## isolated Mo adatom on Cu(111) with 25% Si in the top layer
r2SCAN+rVV10 results
remark: functionals disagree on its spin; the added element's arrangement is assumed
nearest-neighbour distance to Cu at the saddle point for the most facile hop: 2.61 Å
vertical distance above the clean surface's outermost atom at the saddle of the minimum-barrier hop: 2.15 Å
q_Bader(TS), lowest-barrier hop: 0.43 e
abs(μ_spin) on the adatom (Hirshfeld, easiest-hop saddle): 4.39 μB